hydroxylated m-HfO2(-111) slab with 2.3 singly coordinated and 2.3 bridge-bonded OH groups per nm² of surface, N atom (bonded to 2 C and Hf, and to Hf of the surface; one of 2 alike) of intact adsorbed Hf(NEtMe)4, 0.76 nm⁻² coverage / r²SCAN+rVV10 / smallest bond length d(N–C): 1.48 Å / max. N-C bond distance: 1.49 Å / N-Hf bond distance: 2.37 Å / bond length between adsorbate N and surface Hf: 2.38 Å / height above the topmost non-hydrogen atom of the adsorbate-free surface: 0.9 Å
Ru(0001) with a quarter monolayer of atomic oxygen adsorbed at hcp hollows in a (2×2) arrangement, N atom (in C2H6N; bonded to 2 C, and to 2 Ru of the surface) of the adsorbed product of the step Hf(NMe2)4 → Hf(NMe2)3* + NMe2*, 0.99 nm⁻² coverage / r²SCAN+rVV10 (remark: the product may have lower forms) / smallest bond length d(N–C): 1.46 Å / max. N-C bond distance: 1.47 Å / shortest adsorbate–surface N–Ru distance: 2.09 Å / maximum bond length r_max(N–Ru_surf): 2.11 Å / height above the topmost non-hydrogen atom of the adsorbate-free surface: 0.6 Å
amorphous SiO2 with a surface OH density of 4.1 nm⁻², N atom (bonded to 2 C and Al; accepting an H bond from O) of intact adsorbed Al(NMe2)3, 0.69 nm⁻² coverage / r²SCAN+rVV10 (remark: one small patch, and a learned potential made the glass; the surface is metastable, as it has a lower form; at best metastable, as a reacted form is lower) / smallest bond length d(N–C): 1.46 Å / max. N-C bond distance: 1.47 Å / N-Al bond distance: 1.86 Å / length of the hydrogen bond accepted from oxygen, measured between H and the acceptor: 1.54 Å / height above the topmost non-hydrogen atom of the adsorbate-free surface: 0.3 Å
Mo(110) surface with a 1/2 ML (2×1) oxygen overlayer in threefold sites, N atom (bonded to 3 C, and to Mo of the surface) of intact adsorbed NMe3, 0.89 nm⁻² coverage / r²SCAN+rVV10 / smallest bond length d(N–C): 1.47 Å / max. N-C bond distance: 1.48 Å / bond length between adsorbate N and surface Mo: 2.64 Å / height above the topmost non-hydrogen atom of the adsorbate-free surface: 1.6 Å
bare a-InGaZnO4 surface, N atom (bonded to 3 C and In) of intact adsorbed (3-dimethylaminopropyl)dimethylindium, 0.86 nm⁻² coverage / r²SCAN+rVV10 (remark: one small patch, and a learned potential made the glass; partly dissociated, with a bond stretched by over 18%; at best metastable, as a reacted form is lower) / smallest bond length d(N–C): 1.47 Å / max. N-C bond distance: 1.49 Å / N-In bond distance: 2.34 Å / height above the topmost non-hydrogen atom of the adsorbate-free surface: 2.5 Å
am-Al2O3 with a surface F concentration of 7.2 at./nm², N atom (bonded to 2 C and Si, and to Al of the surface) of intact adsorbed SiH3(NiPr2), 0.90 nm⁻² coverage / r²SCAN+rVV10 (remark: one small patch, and a learned potential made the glass; the surface is metastable, as it has a lower form; a bond of the surface opens) / smallest bond length d(N–C): 1.54 Å / max. N-C bond distance: 1.55 Å / N-Si bond distance: 1.81 Å / bond length between adsorbate N and surface Al: 2.12 Å / height above the topmost non-hydrogen atom of the adsorbate-free surface: 0.6 Å